We ran PBE on a neutral In antisite on the As site (In_As) in InAlAsSb (R3m) (28-atom cell) (remark: doubtful: the moment doesn't fit the electron count, so bands are partly filled on this k-mesh) and found that its cell spin magnetic moment is 1.016 μ_B and its highest spin moment of any atom is 0.128 μ_B.
When a NaHg2(11-20) slab (P6/mmm) (10.3 Å film) is calculated with r²SCAN+D4+SOC, the N(E) within ~0.2 eV of EF is 0.404 states/eV per atom.